Q: What does HSE06 give for Ge diffusing interstitially in baddeleyite (ZrO2) (path: the lowest for long-range travel within one plane, charge 0) (remark: a rival form or path lies close; not checked against measurements)?
A: The volume of migration, defined as +∂Em/∂p is 9.7 Å^3, the slope of migration energy vs. tensile biaxial strain in the (001) plane is 196 meV/% and the dE_m/dε (uniaxial stress ∥ [100], tensile ε > 0) is -4 meV/%.

Q: What does HSE06 give for vacancy-mediated N diffusion on the O sublattice in C-type Y2O3 (path: the lowest for long-range travel, charge -1) (remark: a rival form or path lies close; not checked against measurements)?
A: The volume of migration, defined as +∂Em/∂p is 1.7 Å^3, the minimum ∂Em/∂ε_biax over orientations, (001) plane, tensile strain positive is -47 meV/%, the maximum ∂Em/∂ε_biax over orientations, (001) plane, tensile strain positive is 30 meV/%, the smallest signed change in migration barrier per unit tensile strain over all orientations, uniaxial stress along [110] is -47 meV/% and the highest change in migration barrier per unit tensile strain over all orientations, uniaxial stress along [110] is 30 meV/%.